First-principles data

r²SCAN gives Cu$_2$ZnSiTe$_2$S$_2$ in C2 a bulk modulus of 69 GPa.